Simulation summary

α-silver gallium oxide, uniaxial strain ε = +0.8% along [0001]; LDA; E_strain: 0.929 meV per atom; tension-positive uniaxial stress: 3.423 GPa
Sc6TeSe in Amm2, +3% biaxial strain in the (001) plane; HSE06; E_strain: 18.54 meV per atom; mean in-plane stress (negative in compression): 4.073 GPa
WZ indium arsenide, uniaxial strain ε = +2% along [0001]; LDA; E_strain: 3.440 meV per atom; tension-positive uniaxial stress: 1.970 GPa
monoclinic PtCu in #5, -3.6% isotropic strain within the (100) plane; PET-OMat-S (machine-learned potential); E_strain: 42.63 meV per atom; mean in-plane stress (negative in compression): -14.93 GPa
zinc metagermanate ilmenite, +2.25% shear, axes [0001] and [1-100]; r2SCAN; E_strain: 0.482 meV per atom; shearing stress: 0.712 GPa
rhombohedral Sr₂CuO₂I in #166, -2.4% isotropic strain within the (0001) plane; WC; E_strain: 8.950 meV per atom; mean in-plane stress (negative in compression): -2.624 GPa
monoclinic Pd₂NiSi₄ in #12, [100] axis strained by +1.6%, remaining dimensions unchanged; MACE-MPA-0 (machine-learned potential); E_strain: 1.961 meV per atom; tension-positive uniaxial stress: 2.617 GPa
tetragonal strontium stannate in #140, +3% isotropic strain within the (001) plane; r2SCAN; E_strain: 19.71 meV per atom; mean in-plane stress (negative in compression): 7.890 GPa
UCoP2 in P4/nmm, +2% uniaxial strain along [001]; HSE06 (remark: doubtful); E_strain: 3.371 meV per atom; tension-positive uniaxial stress: 3.417 GPa
monoclinic Cd₅HgS₃Te₃ in #8, +1.6% isotropic strain within the (001) plane; PET-MAD-S 1.6 (machine-learned potential); E_strain: 2.615 meV per atom; mean in-plane stress (negative in compression): 0.876 GPa
vacancy-ordered double perovskite rubidium hexachloroplatinate, +1% isotropic strain within the (001) plane; PBEsol; E_strain: 0.365 meV per atom; mean in-plane stress (negative in compression): 0.212 GPa
rhombohedral YIn₅AlN₇ in #160, +1% isotropic strain within the (0001) plane; r2SCAN; E_strain: 2.933 meV per atom; mean in-plane stress (negative in compression): 4.078 GPa
monoclinic WMoSSe₃ in #6, uniaxial strain ε = +1.6% along [010]; MACE-MPA-0+D3(BJ) (machine-learned potential); E_strain: 3.029 meV per atom; tension-positive uniaxial stress: 2.993 GPa
CH2ClI in Pna21, -1% biaxial strain in the (001) plane; PET-OMat-S+D3(BJ) (machine-learned potential); E_strain: 0.138 meV per atom; mean in-plane stress (negative in compression): -0.112 GPa
Ni12In2AlGa in I4/mmm, -2.4% biaxial strain in the (001) plane, other dimensions held; PET-OMat-S (machine-learned potential); E_strain: 16.74 meV per atom; mean in-plane stress (negative in compression): -9.774 GPa
monoclinic Y₆ScInN₈ in #10, -1.5% biaxial (100) strain at constant perpendicular cell length; r2SCAN; E_strain: 9.168 meV per atom; mean in-plane stress (negative in compression): -6.929 GPa